First-principles data

Task: estimate the r2SCAN+rVV10 result for the 4-formula-unit SrTiO3 perovskite supercell with 3 Ba substituted for Sr (lowest arrangement found, (001) film at -2% biaxial strain, space group P4mm) (remark: not checked against measurements; for one orientation of the dopants).
Answer: fractional contribution of oxygen to the valence band edge 0.99 and titanium character of the conduction-band-edge states 0.96